Calculated properties

According to r²SCAN+rVV10, hexagonal AlN (10-10) on an orthorhombic CaSO4 (001) substrate has a work of separation per unit area of 0.683 J/m^2, a closest atomic contact across the interface of 1.89 Å and an interfacial dipole of 0.489 eV.